## AlSiCN (space group P3m1), (11-20) surface
r2SCAN+rVV10 results
ionization energy: 5.4 eV

## Ta2TeO8 (space group P21/c), (100) surface
DFT-r2SCAN results
ionization energy: 6.7 eV